DFT results

aqueous-phase [Ni(NCS)(H2O)5]+, octahedral, triplet, ligand bound by 1 N; ligand, in any protonation state: thiocyanate by ωB97M-V/SMD//B3LYP-D4 with no outer waters -> Ni–N(ligand) Wiberg bond index 0.26, Ni–OH₂ bond order (Wiberg) 0.15